Within MACE-MPA-0 (machine-learned potential), Sc2TiGaC [P4/mmm] is found to have an average volume per atom of 16.7 Å³ per atom.
Within DFT (PBEsol), Ga2NP [R3m] is found to have an average volume per atom of 15.5 Å³ per atom.
Within PET-OMAD-S (machine-learned potential), CaPb4S5 [Immm] is found to have an average volume per atom of 25.2 Å³ per atom.
Mo6Sn2O [Fm-3m] was studied in PET-OMat-S (machine-learned potential), where its average volume per atom equals 16.1 Å³ per atom.
Within DFT (PBEsol), layered LiMoO2 [R-3m] is found to have an average volume per atom of 8.8 Å³ per atom.
Mg5OSe4 [Immm] was studied in DFT (PBEsol), where its average volume per atom equals 18.0 Å³ per atom.
Within hybrid DFT (HSE06), YP2 [P6/mmm] is found to have an average volume per atom of 18.5 Å³ per atom.
NaAg3ZrSe4 [P-43m] (+2% equibiaxial strain in (111)) was studied in PET-OMAD-S (machine-learned potential), where its average volume per atom equals 27.1 Å³ per atom.
W5TaN6 [P3m1] was studied in DFT-LDA, where its average volume per atom equals 11.6 Å³ per atom.
Within MACE-MPA-0 (machine-learned potential), In2Au3Sb5 [R3m] is found to have an average volume per atom of 32.3 Å³ per atom.
ClF [P21/c] (under 1.5 GPa pressure) was studied in rVV10, where its average volume per atom equals 16.7 Å³ per atom.
Ba2TlTaO6 [Fm-3m] (-1.6% [001] uniaxial strain) was studied in DFT (PBEsol), where its average volume per atom equals 14.7 Å³ per atom.
Within DFT-LDA, Y2Ag3 [I4/mmm] is found to have an average volume per atom of 20.5 Å³ per atom.
Within DFT (PBEsol), Mn2Co2HfZrSi4 [C222] is found to have an average volume per atom of 13.5 Å³ per atom.
Y4ZrCu [P4/mmm] was studied in DFT (r2SCAN), where its average volume per atom equals 27.4 Å³ per atom.
Pb2SiGe3 [P3m1] was studied in PET-MAD-S 1.6 (machine-learned potential), where its average volume per atom equals 28.4 Å³ per atom.